DFT results

formula & system & functional & remark & ΔE$_B$(Ge 2p) w.r.t. perfect bulk (initial-state approx., 1 atom, 0.3 Å from defect center) [eV] & ΔE$_B$(Ge 2p) relative to the perfect crystal (initial state, mean of 3 atoms 2.5 Å from the defect centre) [eV] & ΔE$_B$(Ge 2p) relative to the perfect crystal (initial state, mean of 3 atoms 3.9 Å from the defect centre) [eV] & ΔE$_B$(Ge 2p) relative to the perfect crystal (initial state, mean of 3 atoms 4.1 Å from the defect centre) [eV] & ΔE$_B$(Ge 2p) w.r.t. perfect bulk (initial-state approx., 1 atom, 4.6 Å from defect center) [eV] & ΔE$_B$(Ge 2p) relative to the perfect crystal (initial state, mean of 3 atoms 4.8 Å from the defect centre) [eV] \\
\hline
germanium & $\mathrm{F_{i}}$-$\mathrm{P_{Ge}}$, expt. lattice, Q = 0 & r²SCAN & such values missed their lab check; one k-point can split like atoms by about 0.3 eV & 0.26 & -0.12 & 0.42 & -0.10 & 0.09 & -0.13 \\